Simulation summary

anhydrous magnesium sulfate (space group Pnma, no. 62), (021)-oriented surface, top layer 0.5 O (out of MgSO₂), then half a plane of O, half a plane of O, MgSO₁.₅ (out of MgSO₂) and O, from the bulk band edges / DFT (r2SCAN) / electron affinity: 1.65 eV
ullmannite-type IrSbSe, (210)-oriented surface, top layer Sb, then Ir, from the bulk band edges / hybrid DFT (HSE06) / electron affinity: 3.76 eV
MgSnP2 (space group I-42d), (110) surface, ending in MgSnP2 over MgSnP2, from the bulk band edges / hybrid DFT (HSE06) / electron affinity: 3.75 eV
Sc6MoO12 (space group R-3), (10-11) surface, ending in 2 O over Sc, from the bulk band edges / DFT (r2SCAN) / electron affinity: 4.35 eV
scandium sesquitelluride (space group C2/m, no. 12), (101̄)-oriented surface, top layer Sc₂Te₃, then Sc₂Te₃, from the bulk band edges / hybrid DFT (HSE06) / electron affinity: 4.44 eV
InAsO₄·H₂O (space group P1̄, no. 2), (001)-oriented surface, top layer O, then O and InH, from the bulk band edges / DFT (r2SCAN) / electron affinity: 4.66 eV
ZnBeSi2N4 (space group I-4), (102) surface, ending in N over ZnBeSi2N3, from the bulk band edges / DFT (r2SCAN) / electron affinity: 2.65 eV
ZnSbAsO₆ (space group P3̄1c, no. 163), (0001)-oriented surface, top layer half a plane of Zn, then 3 O, from the bulk band edges / DFT (r2SCAN) / electron affinity: 5.39 eV
Ba₅Hf₄S₁₃ (space group I4/mmm, no. 139), (102)-oriented surface, top layer BaS, then HfS₂, from the bulk band edges / r2SCAN+rVV10 / electron affinity: 4.01 eV
scheelite-type LiBiF₄, (112)-oriented surface, top layer F, then 2 F, from the bulk band edges / hybrid DFT (HSE06) / electron affinity: 2.22 eV
Y2MoO6 (space group C2/c), (010) surface, ending in 2 O over 2 O, 2 O and Y, from the bulk band edges / DFT (r2SCAN) / electron affinity: 4.71 eV
CuWO4 (space group P-1), (110) surface, ending in O over WO, from the bulk band edges / DFT (r2SCAN) / electron affinity: 6.09 eV
Cs3NiF7 (space group P4/mbm), (110) surface, ending in half a plane of Cs2F2 over Cs, from the bulk band edges / r2SCAN+U / electron affinity: 4.67 eV
C2H3KS3 (space group P21/c), (001) surface, ending in H over S, from the bulk band edges / hybrid DFT (HSE06) / electron affinity: 2.50 eV
MgGaVO₄ (space group Imma, no. 74), (101)-oriented surface, top layer half a plane of O, then MgV₂, from the bulk band edges / r2SCAN+U / electron affinity: 4.35 eV
orthorhombic silver aluminium oxide, (110)-oriented surface, top layer Ag, then Ag and O, from the bulk band edges / hybrid DFT (HSE06) / electron affinity: 3.85 eV
Cu₂NiMn₃O₈ (space group R3̄m, no. 166), (011̄2)-oriented surface, top layer 2 O, then NiMn, from the bulk band edges / hybrid DFT (HSE06) / electron affinity: 4.42 eV
2H-copper aluminum dioxide (space group P6₃/mmc, no. 194), (101̄0)-oriented surface, top layer CuO₂, then 2 Al, from the bulk band edges / hybrid DFT (HSE06) / electron affinity: 2.51 eV
Ba₂SnTe₂Se₂ (space group P2₁/m, no. 11), (010)-oriented surface, top layer Se, then Ba₂SnTe₂, from the bulk band edges / hybrid DFT (HSE06) / electron affinity: 4.11 eV
BaCaMgF₆ (space group P3̄1c, no. 163), (101̄1)-oriented surface, top layer F, then F and Ca, from the bulk band edges / DFT (r2SCAN) / electron affinity: 0.71 eV
ZnBe₂Te₃ (space group Cc, no. 9), (101)-oriented surface, top layer Te, then ZnBe₂Te, from the bulk band edges / DFT (r2SCAN) / electron affinity: 2.97 eV
Ba₂Cu₂CoO₂S₂ (space group I4/mmm, no. 139), (101)-oriented surface, top layer half a plane of O, then Ba, from the bulk band edges / hybrid DFT (HSE06) / electron affinity: 1.35 eV
AgC2N3 (space group P3121), (11-20) surface, ending in N over 2 C, 2 N, N, 2 Ag (out of Ag3C2N4) and 2 C, from the bulk band edges / hybrid DFT (HSE06) / electron affinity: 3.04 eV
ScNbCo₂Bi₂ (space group Pmn2₁, no. 31), (001)-oriented surface, top layer Co, then ScBi, from the bulk band edges / hybrid DFT (HSE06) / electron affinity: 3.04 eV
Sr₃Hf₂O₇ (space group Ccce, no. 68), (001)-oriented surface, top layer 2 O, then Sr₃Hf₂O₃, from the bulk band edges / hybrid DFT (HSE06) / electron affinity: 1.03 eV
double perovskite Ba₂ZnMoO₆, (111)-oriented surface, top layer half a plane of Zn, then BaO₃, from the bulk band edges / DFT (r2SCAN) / electron affinity: 2.22 eV
double perovskite LiLa₂SbO₆, (101̄)-oriented surface, top layer O, then O and O, from the bulk band edges / DFT (r2SCAN) / electron affinity: 1.55 eV
K2PdSe2 (space group Immm), (001) surface, ending in K over PdSe2, from the bulk band edges / r2SCAN+rVV10 / electron affinity: 1.53 eV
åkermanite-type Ba₂CoGe₂O₇, (110)-oriented surface, top layer GeO, then 2 O, from the bulk band edges / hybrid DFT (HSE06) / electron affinity: 2.44 eV
antifluorite disodium telluride, (110)-oriented surface, top layer half a plane of Na₂Te, then Na₂Te, from the bulk band edges / r2SCAN+rVV10 / electron affinity: 2.23 eV
YCu₂O₄ (space group I4₁/a, no. 88), (110)-oriented surface, top layer O, then 2 Cu, from the bulk band edges / hybrid DFT (HSE06) / electron affinity: 4.97 eV
Zn4Te3Se (space group P-43m), (110) surface, ending in Zn2TeSe over Zn2Te2, from the bulk band edges / hybrid DFT (HSE06) / electron affinity: 3.61 eV